Q: What does r²SCAN give for hexagonal Ti2RhPdAl2 (space group P-6m2, #187)?
A: The ⟨V_Bader⟩(Ti) is 10.9 Å³, the ⟨V_Bader⟩(Rh) is 26.0 Å³, the ⟨V_Bader⟩(Pd) is 24.4 Å³ and the ⟨V_Bader⟩(Al) is 8.6 Å³.

Task: estimate the r²SCAN result for CaPdIn2 (space group Cmcm).
Answer: ΔE_f -0.7 eV per atom

Q: What does r²SCAN give for tetragonal WFePt4 (space group P4/mmm, #123)?
A: The minimum Fe–Pt interatomic distance is 2.65 Å and the minimum W–Pt interatomic distance is 2.74 Å.

Task: estimate the r²SCAN result for orthorhombic Ni2ZnIn2 (space group Immm, #71).
Answer: electronic density of states at the Fermi level N(E_F) 0.45 per eV per atom